We ran detailed balance with unit sticking on r²SCAN+rVV10//rev-vdW-DF2 on NH₃ on the Al-terminated (001) surface of θ-phase CuAl₂ (remark: the same calculation in rev-vdW-DF2 missed its lab check on binding energies) and found that its log10 k_des(200 °C) in s⁻¹ is 5.6, its log10 k_des(300 °C) in s⁻¹ is 7.3 and its log10 k_des(400 °C) in s⁻¹ is 8.4.

When Ni(Me-amd)2 adsorbed on Ni/Si-terminated NiSi(111) (Me-amd: N,N'-dimethylacetamidinate) is calculated with detailed balance with unit sticking on RPBE//rev-vdW-DF2 (remark: the same calculation in rev-vdW-DF2 missed its lab check on binding energies), the log10 k_des(200 °C) in s⁻¹ is -1.6, the log10 k_des(300 °C) in s⁻¹ is 2.5 and the log10 k_des(400 °C) in s⁻¹ is 5.4.

We ran detailed balance with unit sticking on rev-vdW-DF2 on NO adsorbed on Al/Ir-terminated IrAl(110) (remark: this method missed its lab check on binding energies) and found that its log10 k_des(200 °C) in s⁻¹ is -4.4, its log10 k_des(300 °C) in s⁻¹ is -0.9 and its log10 k_des(400 °C) in s⁻¹ is 1.6.

We ran detailed balance with unit sticking on RPBE//rev-vdW-DF2 on HF adsorbed on Ru/Si-terminated CsCl-type RuSi(110) (remark: the same calculation in rev-vdW-DF2 missed its lab check on binding energies) and found that its log10 k_des(200 °C) in s⁻¹ is 13.1, its log10 k_des(300 °C) in s⁻¹ is 13.1 and its log10 k_des(400 °C) in s⁻¹ is 13.0.